Task: estimate the r²SCAN (Psi4) result for CFI insertion into H₃Si-OH.
Answer: binding energy of the complex 10.05 kJ/mol and insertion barrier 1.60 kJ/mol

Task: estimate the ωB97M-V (Psi4, def2-TZVPD) result for the insertion of GeH2 into H3Si-NH2.
Answer: binding energy of the complex 80.33 kJ/mol, insertion barrier 1.53 kJ/mol and reaction energy -112.57 kJ/mol

Task: estimate the OrbMol (a learned potential, on PBE0 structures) result for AlF insertion into H₃Si-PH₂.
Answer: binding energy of the complex 12.44 kJ/mol, insertion barrier 174.96 kJ/mol and reaction energy -67.69 kJ/mol

Task: estimate the CCSD(T) at the basis limit result for Al(SH) insertion into H₃Si-OSiH₃.
Answer: binding energy of the complex 19.60 kJ/mol, insertion barrier 31.67 kJ/mol and reaction energy -147.48 kJ/mol

Task: estimate the OrbMol (a learned potential, on PBE0 structures) result for SiHCl insertion into Cl₂HSi-NH₂.
Answer: binding energy of the complex 72.35 kJ/mol, insertion barrier -24.12 kJ/mol and reaction energy -167.63 kJ/mol

Q: What does OrbMol (a learned potential, on PBE0 structures) give for GeH₂ insertion into H₃Si-AsH₂?
A: The binding energy of the complex is 65.98 kJ/mol, the insertion barrier is 13.20 kJ/mol and the reaction energy is -178.36 kJ/mol.

Q: What does r²SCAN (PySCF) give for the insertion of AlF into H3Si-NH2?
A: The binding energy of the complex is 29.81 kJ/mol, the insertion barrier is 44.77 kJ/mol and the reaction energy is -129.09 kJ/mol.

Q: What does CCSD(T) at the basis limit give for the insertion channel of the GaH + H₃Ge-Cl reaction?
A: The binding energy of the complex is 19.84 kJ/mol, the insertion barrier is 41.56 kJ/mol and the reaction energy is -154.03 kJ/mol.